1. oxygen interstitial defect in a-In-Ga-O, In/Ga = 1/5, where, in charge state 0, a peroxide bond joins an O with 1.91 and 2.04 Å bonds to Ga and an O with 2.08 and 2.21 Å bonds to Ga, E_F at the conduction band bottom, referenced to half the energy of O₂: DFT-HSE06 (remark: a learned potential made the glass; not checked against measurements, and a related check on crystals missed; a single hole may be bound too weakly; one site in one model; includes a lasting rearrangement of the glass) formation energy (charge -1) -0.17 eV
2. gas-phase dissociative ionization e⁻ + GeCl(NMe2) → Ge(NMe2)⁺ + Cl + 2 e⁻: CCSD(T)//ωB97X-D3(BJ) (remark: not checked against measurements) thermochemical threshold energy at 0 K 10.60 eV
3. Sr-doped, O-deficient anatase TiO₂ (2 Sr_Ti + 2 V_O in 8 f.u.), most stable configuration found, cell and ions fully relaxed, P1̄ symmetry: r2SCAN+rVV10 (remark: not checked against measurements; the anatase cell is probably only metastable; the anatase cell is partly reconstructed) mean bond length of Ti 1.870 Å, effective coordination number of Ti 4.5, mean bond length of Sr 2.474 Å, effective coordination number of Sr 5.9
4. Al(CH₃)₃F_ads + MoF₅_ads → Al(CH₃)₂F_ads + Mo(CH₃)F₅_ads over Mo(321): harmonic transition-state theory on RPBE//rev-vdW-DF2 (remark: a bond is so stretched that an adsorbate may be little more than its pieces; the barrier may be far too high, as the path may not begin at the reactant's lowest pose; only an estimate, as no saddle converged) log10 of the forward rate constant in s⁻¹ (200 °C, per site at unit coverages) -3.8, log10 of the forward rate constant in s⁻¹ (300 °C, per site at unit coverages) -1.0, log10 of the forward rate constant in s⁻¹ (400 °C, per site at unit coverages) 1.1
5. a free-standing (210) film of 5 cation layers cut from antipolar orthorhombic (Pbca) ZrO2, indexed on a 10.1 × 5.3 × 5.1 Å cell, bare: r2SCAN+rVV10 (remark: not checked against measurements) surface energy (mean of both faces) 1.97 J/m², energy relative to the bulk monoclinic (P21/c) phase 931.7 meV per cation, energy of the crystal that it was cut from relative to the bulk monoclinic (P21/c) phase 21.0 meV per cation, magnitude of the difference between its faces' vacuum levels 0.11 eV
6. rock-salt magnesium oxide, P substitutional on O, -1 charge state, 1 × 10²⁰ defects per cm³, excluding phonon scattering by free carriers: HSE06 (partly with r2SCAN force constants) + T-matrix and Boltzmann transport (remark: the same calculation in r2SCAN missed its lab check on dopants that give free carriers; the defect's scattering is probably a little low) mean phonon-defect scattering rate (2 THz) 0.31 ns⁻¹, mean phonon-defect scattering rate (3 THz) 2.2 ns⁻¹, mean phonon-defect scattering rate (4 THz) 12 ns⁻¹, mean phonon-defect scattering rate (6 THz) 350 ns⁻¹, mean phonon-defect scattering rate (8 THz) 180 ns⁻¹, mean phonon-defect scattering rate (12 THz) 260 ns⁻¹
7. amorphous In-Ga-Zn oxide (In:Ga:Zn = 1:3:2), H atom (neighbours Zn at 1.60 Å (which has 4 O); nearest O at 2.52 and 2.56 Å) with the most spin in its sphere at interstitial H (charge 0; as H on metal; nearest metals Zn at 1.6 Å, Ga at 2.5 Å, Zn at 2.8 Å, Ga at 3.0 Å and In at 3.2 Å): LAK on r2SCAN geometries (remark: a learned potential made the glass; the structure isn't a minimum in HSE06; this form is never the stable one in HSE06) net s spin on the atom (in its PAW sphere) 0.206 electrons
8. low-density a-InGaZnO₄ (ρ = 4.75 g/cm³), O atom (bonded to 2 In and 2 Zn; 3.23 Å from the defect) at an O vacancy (charge 0; the missing O was bonded to 3 In and 1 Ga; nearest metals In at 2.0 Å, Ga at 2.0 Å, In at 2.2 Å, In at 2.5 Å and Zn at 3.5 Å): HSE06 on r2SCAN geometries (remark: such values missed their lab check; a learned potential made the glass; the sign means little, as η is near 1) quadrupole coupling C_Q of ¹⁷O -2.09 MHz
9. Al(Me-amd)I2(a) → AlI₂(a) + Me-amd(a) over Al₃Sc(111) with Al/Sc termination, Me-amd: N,N'-dimethylacetamidinate: harmonic transition-state theory on rev-vdW-DF2 (remark: this method missed its lab check on barriers; an adsorbate has partly split; DFT didn't follow the whole path) log10 of the forward rate constant in s⁻¹ (200 °C) 2.3, log10 of the forward rate constant in s⁻¹ (300 °C) 3.9, log10 of the forward rate constant in s⁻¹ (400 °C) 5.0
10. Co-substituted polar orthorhombic HfO₂ with Co on 9.38% of cation sites and 4.69% of the O sites vacant to compensate it, cell and ions relaxed to zero stress, single Hf₂₉Co₃O₆₁ SQS cell: r2SCAN+rVV10 volume per cation site 32.84 Å³, mean polar displacement of the anions from their fluorite sites 0.236 Å, net spin moment of the cell (from a start with parallel spins) 9 μB
11. a-InGaZnO (In:Ga:Zn = 2:1:1), O atom (bonded to 2 In and 1 Ga at 1.83 to 2.16 Å) (the higher in coupling of 2 such), defect-free quenched configuration #5: HSE06 on r2SCAN geometries (remark: such values missed their lab check; a learned potential made the glass) quadrupole coupling C_Q of ¹⁷O 5.65 MHz
12. gas-phase reaction ZrCl4 + H2S → ZrCl3(SH) + HCl: transition-state theory on PBE0-D3(BJ) (remark: not checked against measurements; the saddle lies below the separated products; the barrier from the reactants' complex may be much higher) log10 of the rate per molecule in s⁻¹ under 100 Pa of the co-reactant (200 °C) -2.4, log10 of the rate per molecule in s⁻¹ under 100 Pa of the co-reactant (300 °C) -1.4, log10 of the rate per molecule in s⁻¹ under 100 Pa of the co-reactant (400 °C) -0.7
13. clean Si(001)-2×1, reaction AsH3(g) → AsH2* + H* (dissociative adsorption; AsH2 goes to the Si atom and H to the Sb atom) at the two atoms of one dimer (bare Si and bare Sb), 2.36 nm² cell: transition-state theory on r2SCAN+rVV10 (remark: this method missed its lab check on barriers; a barrierless path may exist; a lower path may exist; the adsorbed state is at another site) log10 of the rate constant of crossing the barrier in s⁻¹ (from the adsorbed state, 400 °C) 4.8, log10 of the rate constant of crossing the barrier in s⁻¹ (from the adsorbed state, 600 °C) 6.7, log10 of the rate constant of crossing the barrier in s⁻¹ (from the adsorbed state, 800 °C) 8.0, log10 of the rate constant of crossing the barrier in s⁻¹ (from the adsorbed state, 1000 °C) 8.9
14. β-Si3N4(0001) with 6.0 OH and 6.0 NH per nm², reaction O-H* + Ru(acac)3 → O-Ru(acac)2* + Hacac (Ru(acac)3 = tris(acetylacetonato)ruthenium), 1.50 nm² cell, gas at 10 Pa: transition-state theory on optB88-vdW//r2SCAN+rVV10 (remark: r2SCAN+rVV10 missed its lab check on sticking probabilities; a lower, reacted state exists; the saddle covers only part of the step; the slab has a lower form) Arrhenius activation energy of the reaction from the adsorbed state (250 °C) 0.99 eV, log10 of the rate constant of the reaction from the adsorbed state in s⁻¹ (250 °C) 2.4, log10 of the reverse rate constant in s⁻¹ (250 °C) 3.9, log10 of the reaction probability per collision (250 °C) -7.2
15. a-SiO₂ slab with 4.1 surface OH per nm², reaction C8H11O3Si* + H* → C8H12O3Si at a full inhibitor layer of trimethoxy(phenyl)silane (bound by SiPh(OMe)3 + H* → SiC8H11O2* + CH4O; 2.1 per nm²), 1.45 nm² of surface per supercell: transition-state theory on ωB97M-V//r2SCAN+rVV10 (remark: r2SCAN+rVV10 missed its lab check on layers' densities and losses; one patch of a glass that a learned potential made; the reference surface relaxed to a lower form; the slab has a lower form; with estimated vibrations) log10 of the rate constant of the forward reaction in s⁻¹ (250 °C) -4.8
16. Ru (0001), bare, reaction RuO4 → RuO4* (between the inhibitors) at a full inhibitor layer of CF3COOH (bound by CF3COOH → C2O2F3* + ½ H2; 6.3 per nm²), less one molecule per cell,, 1.57 nm² of surface per supercell: rev-vdW-DF2//r2SCAN+rVV10 (remark: not checked against measurements; the inhibitors move aside, over an unknown barrier) reaction energy (from the separated reactants to the adsorbed products) -3.72 eV
17. a-Al₂O₃ slab with 7.2 surface OH per nm², H2 adsorbed on a full inhibitor layer of methanethiol (bound by MeSH + OH* → CH3S* + H2O; 4.5 per nm²), cell footprint 1.11 nm², gas pressure set to 10 Pa: transition-state theory on ωB97M-V//r2SCAN+rVV10 (remark: r2SCAN+rVV10 missed its lab check on layers' densities and losses; one patch of a glass that a learned potential made; the slab has a lower form) log10 of the equilibrium fractional coverage by the intact molecule, ignoring reactions (250 °C) -7.4
18. gaseous Zr(OH)⁺, cation of: hydroxozirconium: ωB97M-V//ωB97X-D3(BJ) ground-state spin multiplicity 3
19. MoF₆(a) + Si(a) → MoF₅(a) + SiF(a) on Mo₅Si₃(110) (Si-terminated): optB88-vdW//rev-vdW-DF2 (remark: this method puts whole depositions too far uphill) reaction energy (each species adsorbed separately) -1.89 eV
20. YRu₃B₂ (P6/mmm), r2SCAN-relaxed structure: HSE06 + Boltzmann transport with a constant relaxation time (remark: the same calculation in r2SCAN missed its lab check on Hall coefficients for a constant mean free path) ordinary weak-field Hall coefficient at 295 K (negative if electron-like) (field along a) 1.46 ×10⁻¹⁰ m³/C, ordinary weak-field Hall coefficient at 295 K (negative if electron-like) (field along c) 2.32 ×10⁻¹⁰ m³/C, ordinary weak-field Hall coefficient at 295 K (negative if electron-like) (averaged over directions) 1.75 ×10⁻¹⁰ m³/C
21. amorphous ternary oxide containing indium and zinc in a mole ratio of 1 to 2, O atom (bonded to 2 In and 2 Zn; 3.98 Å from the defect) at interstitial H (charge -1; as H on metal; nearest metals In at 1.9 Å, In at 1.9 Å, In at 3.1 Å, Zn at 3.1 Å and Zn at 3.2 Å): LAK on r2SCAN geometries (remark: such values missed their lab check; a learned potential made the glass; usually not the lowest form at this charge) quadrupole coupling C_Q of ¹⁷O 1.45 MHz
22. antipolar orthorhombic (Pbca) ZrO2 with Sr on 6.25% of the cation sites and compensating vacancies on 3.12% of the O sites, with the dopants filling adjacent cation planes in turn, normal to the polar phase's b axis, stress-free, Zr30Sr2O62 cell: DFT-PBEsol (remark: not checked against measurements) shortest edge of the pseudocubic cell 5.037 Å, middle edge of the pseudocubic cell 5.129 Å, longest edge of the pseudocubic cell 5.276 Å
23. diamond cubic silicon, substitutional Mn, total magnetization (μB): 3 for q = 0, 4 for q = -1: DFT-HSE06 (remark: may be a broken-symmetry spin state) mass-weighted displacement ΔQ between the charge states (0/-1) 1.54 amu^½ Å, largest displacement of an atom between the charge states (0/-1) 0.09 Å
24. 2×1-reconstructed Si(001), otherwise H-terminated, reaction F* + H* → HF(g) (recombinative desorption) at the two atoms of one dimer (Ge-F and Ge-H), slab model with a 2.36 nm² lateral cell: ωB97M-V//r2SCAN+rVV10 (remark: r2SCAN+rVV10 missed its lab check on barriers) activation barrier 2.01 eV, reverse barrier (from the adsorbed products) 0.42 eV, overall barrier (largest rise from any state to a later one, desorption included) 2.01 eV